Simulation summary

crystal & system & theory & remark & a lattice parameter [Å] & c-axis lattice constant [Å] \\
\hline
Ca/O co-substituted wurtzite Al0.75Sc0.25N (2.08% of cation sites Ca, 2.08% of anion sites O) & zero stress, one Al35Sc12CaN47O special quasirandom structure (SQS) & HSE06 & not checked against measurements & 3.232 & 5.011 \\